DFT results

When Al3PAs2 (Cc) is calculated with PET-OMat-S (machine-learned potential), the volume is 22.6 Å3/atom.
When SrH4As2O8 (#2) is calculated with DFT (PBEsol) (remark: doubtful: it includes the strain energy of another functional's geometry), the ΔHf is -1.49 eV per atom.
We ran DFT (PBE) on MnIrSi (#62) (at the lattice parameters of MnCoSi) and found that its N(E) within ~0.4 eV of EF is 0.623 states/eV per atom, its spin polarization near the Fermi level is -12.76 % and its maximum local spin moment is 2.722 μB.
When Cd2Ta2O7 (Fd-3m) is calculated with WC, the theoretical min. direct gap is 2.388 eV.
We ran DFT (PBEsol) on Sn2GeSi (P-4m2) (at 4.5 GPa) and found that its volume is 25.9 Å3/atom.
We ran rev-vdW-DF2 on ordered W0.5Mo0.5Te2 (#187) ((0001) biaxial strain, ε = -3%) and found that its average in-plane stress (tensile positive) is -5.129 GPa.
We ran r2SCAN meta-GGA on NaPt3Al (#191) and found that its volume is 17.1 Å3/atom.
When HfTi2N3 (I4/mmm) is calculated with DFT (PBEsol), the a is 3.060 angstrom, the c-axis length is 12.97 angstrom, the density is 8.648 g/cc and the average nearest-neighbour interatomic distance is 2.087 angstrom.
When NaBiO3 (#12) is calculated with SevenNet-0 (machine-learned potential), the elastic Debye temperature θD is 268.6 K.
When CdGeO2 (#62) is calculated with r²SCAN+rVV10 (remark: doubtful: it includes the strain energy of another functional's geometry), the ΔHf is -1.16 eV per atom.
When lithium niobate-type TiFeO3 (+2.4% [0001] uniaxial strain) is calculated with DFT (PBE), the magnetic moment is 0.00 μ_B/atom.
We ran DFT (PBE) on BaSrHfSnO6 (#47) (remark: doubtful) and found that its orientationally averaged effective hole mass (harmonic average) is 1.177 m0.
When ordered BaZr0.5Ti0.5O3 (#99) is calculated with DFT (PBEsol), the ΔHf is -3.29 eV per atom.
We ran DFT-LDA on Sb2SiO5 (Cmc21) and found that its conduction-band effective mass is 0.45 m0.
When Cu2HgSiSe4 (#82) (-2.4% (001) biaxial strain, out-of-plane dimension fixed) is calculated with DFT (PBE), the average nearest-neighbour interatomic distance is 2.381 angstrom, the minimum first-shell coordination distance d_min of Si is 2.318 angstrom and the maximum first-shell bond length around silicon is 2.318 angstrom.
We ran r2SCAN meta-GGA on Pb2FeNbO6 (P4/mmm) (+0.8% biaxial strain in the (001) plane) and found that its N(E) within ~0.2 eV of EF is 0.104 states/eV per atom, its spin polarization near the Fermi level is -58.09 %, its maximum local spin moment is 4.098 μB, its energy difference ΔE with respect to the unstrained lattice is 1.409 meV atom⁻¹ and its average in-plane stress (tensile positive) is 2.447 GPa. Experimentally, unstrained PbFe0.5Nb0.5O3 (alloy, rhombohedral perovskite, R3) has an ordered moment of 2.55 μB (polycrystal, for Fe, 4.2 K, neutron diffraction).